a shorted capacitor of wurtzite Al0.67Sc0.33N (0001) between Pt(111) electrodes, 8 cation planes thick, ordered alloy with zigzag chains of the rarer cation, fcc Pt strained to fit the film, abrupt single-domain model, with Si in place of all the outermost cations at its top interface
functional: PBEsol on r²SCAN+rVV10 geometries
remark: not checked against measurements; an electrode reconstructed
difference in average electron barrier height of the two interfaces (polarization up minus down): 0.14 eV
net energy change on reversing the polarization from down to up: 0.55 J m-2

short-circuited Mo(110)/Pca2_1-Hf0.5Zr0.5O2(001)/Mo(110) heterostructure, 8 cation planes thick, ordered alloy, bcc Mo strained to fit the film, abrupt single-domain model, polarization counted from cubic fluorite, with 1 O removed for each outermost cation at its top interface
functional: RPBE on r²SCAN+rVV10 geometries
remark: not checked against measurements
difference in average electron barrier height of the two interfaces (polarization up minus down): -0.48 eV
net energy change on reversing the polarization from down to up: 0.33 J m-2

short-circuited Ru(0001)/Pca2_1-Hf0.5Zr0.5O2(111)/Ru(0001) heterostructure, 6 cation planes thick, ordered alloy, hcp Ru strained to fit the film, abrupt single-domain model, polarization counted from cubic fluorite, with 1/4 O added for each outermost cation at its top interface
functional: LDA on r²SCAN+rVV10 geometries
remark: not checked against measurements
difference in average electron barrier height of the two interfaces (polarization up minus down): -0.07 eV
net energy change on reversing the polarization from down to up: -0.33 J m-2

a shorted capacitor of wurtzite Al0.67Sc0.33N (0001) on Ti-ended TiN(111) and under Ru(0001), 8 cation planes thick, ordered alloy with zigzag chains of the rarer cation, rock-salt TiN and hcp Ru strained to fit the film, abrupt single-domain model
functional: TASK on r²SCAN+rVV10 geometries
remark: not checked against measurements; the bottom electrode is strained by up to 5.6%
difference in average electron barrier height of the two interfaces (polarization up minus down): -0.58 eV

P4mm BaTiO3(001) ferroelectric capacitor with RuO2-terminated SrRuO3(001) top and bottom electrodes in short circuit, 17 cation planes thick, ending in BaO, cubic perovskite SrRuO3 strained to fit the film, abrupt single-domain model, with Pb in place of all the outermost cations at its top interface
functional: PBEsol on r²SCAN+rVV10 geometries
remark: not checked against measurements; sensitive to spin; a band edge may be pinned at the Fermi level; a band edge is near the Fermi level in r2SCAN+rVV10, so carriers may spill into the film
difference in average electron barrier height of the two interfaces (polarization up minus down): 0.11 eV

FE PbTiO3 (tetragonal, P4mm, (001) orientation) contacted on both sides by TiN(001) electrodes shorted together, 16 cation planes thick, ending in TiO2 below and PbO above, rock-salt TiN strained to fit the film, abrupt single-domain model
functional: RPBE on r²SCAN+rVV10 geometries
remark: not checked against measurements; the electrode is strained by up to 8.1%; sensitive to the k-mesh; carriers spilled into the film in r2SCAN+rVV10, so barriers and fields reflect a pinned band edge, not the interface
difference in average electron barrier height of the two interfaces (polarization up minus down): 0.08 eV

a shorted capacitor of polar (Pca21) Hf0.5Zr0.5O2 (001) between Ti-ended TiN(111) electrodes, 8 cation planes thick, ordered alloy, rock-salt TiN strained to fit the film, abrupt single-domain model, polarization counted from cubic fluorite, with 1/2 O added for each outermost cation at its top interface
functional: r²SCAN+rVV10
remark: not checked against measurements
difference in average electron barrier height of the two interfaces (polarization up minus down): 0.07 eV
net energy change on reversing the polarization from down to up: 0.16 J m-2
first-order estimate of the voltage applied to the top electrode for equal stability of both polarities: -0.16 V

slab of Pca2_1 Hf0.5Zr0.5O2(001) in contact on both sides with the Si face of short-circuited CoSi2(001) electrodes, 8 cation planes thick, ordered alloy, fluorite-type CoSi2 strained to fit the film, abrupt single-domain model, polarization counted from cubic fluorite, with 1 O removed for each outermost cation at its top interface
functional: r²SCAN+rVV10
remark: not checked against measurements; the electrode is strained by up to 5.1%
difference in average electron barrier height of the two interfaces (polarization up minus down): -0.67 eV
net energy change on reversing the polarization from down to up: 0.93 J m-2
first-order estimate of the voltage applied to the top electrode for equal stability of both polarities: -0.95 V

P4mm PbTiO3(001) ferroelectric capacitor with SrO-terminated SrRuO3(001) top and bottom electrodes in short circuit, 17 cation planes thick, ending in TiO2, cubic perovskite SrRuO3 strained to fit the film, abrupt single-domain model, with Hf in place of all the outermost cations at its top interface
functional: LDA on r²SCAN+rVV10 geometries
remark: not checked against measurements; sensitive to spin; a band edge is near the Fermi level in r2SCAN+rVV10, so carriers may spill into the film; carriers spilled into the film in r2SCAN+rVV10, so barriers and fields reflect a pinned band edge, not the interface
difference in average electron barrier height of the two interfaces (polarization up minus down): 0.37 eV

a shorted capacitor of tetragonal (P4mm) PbTiO3 (001) between Rh-ended RhAl(001) electrodes, 16 cation planes thick, ending in TiO2 below and PbO above, CsCl-type RhAl strained to fit the film, abrupt single-domain model
functional: RPBE on r²SCAN+rVV10 geometries
remark: not checked against measurements; the electrode is strained by up to 7.8%; carriers spilled into the film in r2SCAN+rVV10, so barriers and fields reflect a pinned band edge, not the interface
difference in average electron barrier height of the two interfaces (polarization up minus down): 0.51 eV

FE BaTiO3 (tetragonal, P4mm, (001) orientation) contacted on both sides by TiN(001) electrodes shorted together, 16 cation planes thick, ending in TiO2 below and BaO above, rock-salt TiN strained to fit the film, abrupt single-domain model
functional: TASK on r²SCAN+rVV10 geometries
remark: not checked against measurements; the electrode is strained by up to 6.1%; carriers spilled into the film in r2SCAN+rVV10, so barriers and fields reflect a pinned band edge, not the interface; rough, as the potential in the film isn't linear
difference in average electron barrier height of the two interfaces (polarization up minus down): 0.17 eV

capacitor at V = 0 (film: wurtzite Al0.67Sc0.33N (0001), both electrodes: TiN (111) with Ti termination), 8 cation planes thick, ordered alloy with zigzag chains of the rarer cation, rock-salt TiN strained to fit the film, abrupt single-domain model, with 1 N added for each outermost cation at its top interface
functional: PBEsol on r²SCAN+rVV10 geometries
remark: not checked against measurements; the electrode is strained by up to 5.6%; an electrode reconstructed
difference in average electron barrier height of the two interfaces (polarization up minus down): -0.45 eV
net energy change on reversing the polarization from down to up: -3.13 J m-2

short-circuited W(110)/Pca2_1-Hf0.5Zr0.5O2(001)/W(110) heterostructure, 8 cation planes thick, ordered alloy, bcc W strained to fit the film, abrupt single-domain model, polarization counted from cubic fluorite, with 1/2 H added for each outermost cation at its top interface
functional: r²SCAN+rVV10
remark: not checked against measurements
difference in average electron barrier height of the two interfaces (polarization up minus down): -0.20 eV
net energy change on reversing the polarization from down to up: -0.13 J m-2
first-order estimate of the voltage applied to the top electrode for equal stability of both polarities: 0.11 V

short-circuited metal-insulator-metal stack (metal: Al(111), insulator: wurtzite Al0.67Sc0.33N(0001)), 8 cation planes thick, ordered alloy with zigzag chains of the rarer cation, fcc Al strained to fit the film, abrupt single-domain model, with 1/3 N removed and 1/3 O added for each outermost cation at its top interface
functional: PBEsol on r²SCAN+rVV10 geometries
remark: not checked against measurements; an electrode reconstructed; a band edge may be pinned at the Fermi level
difference in average electron barrier height of the two interfaces (polarization up minus down): -0.27 eV

shorted capacitor of polar (Pca21) Hf0.5Zr0.5O2 (001) on W(110) and under Mo(110), 8 cation planes thick, ordered alloy, bcc W and bcc Mo strained to fit the film, abrupt single-domain model, polarization counted from cubic fluorite
functional: r²SCAN+rVV10
remark: not checked against measurements; sensitive to the k-mesh
difference in average electron barrier height of the two interfaces (polarization up minus down): -0.29 eV

short-circuited metal-insulator-metal stack (metal: Mo(110), insulator: wurtzite Al0.67Sc0.33N(0001)), 8 cation planes thick, ordered alloy with zigzag chains of the rarer cation, bcc Mo strained to fit the film, abrupt single-domain model, with 2/3 N added for each outermost cation at its top interface
functional: RPBE on r²SCAN+rVV10 geometries
remark: not checked against measurements; an electrode reconstructed
difference in average electron barrier height of the two interfaces (polarization up minus down): -0.21 eV
net energy change on reversing the polarization from down to up: -1.43 J m-2

FE BaTiO3 (tetragonal, P4mm, (001) orientation) between the Ru-terminated faces of two RuAl(001) electrodes shorted together, 16 cation planes thick, ending in TiO2 below and BaO above, CsCl-type RuAl strained to fit the film, abrupt single-domain model
functional: r²SCAN+rVV10
remark: not checked against measurements; the electrode is strained by up to 5.9%; carriers spilled into the film in r2SCAN+rVV10, so barriers and fields reflect a pinned band edge, not the interface
difference in average electron barrier height of the two interfaces (polarization up minus down): 0.30 eV
first-order estimate of the voltage applied to the top electrode for equal stability of both polarities: -0.29 V

short-circuited Pt(001)/PbTiO3(001)/Pt(001) capacitor with a tetragonal P4mm film, 17 cation planes thick, ending in TiO2, fcc Pt strained to fit the film, abrupt single-domain model, with Nb in place of all the outermost cations at its top interface
functional: PBEsol on r²SCAN+rVV10 geometries
remark: not checked against measurements; a band edge may be pinned at the Fermi level
difference in average electron barrier height of the two interfaces (polarization up minus down): 0.30 eV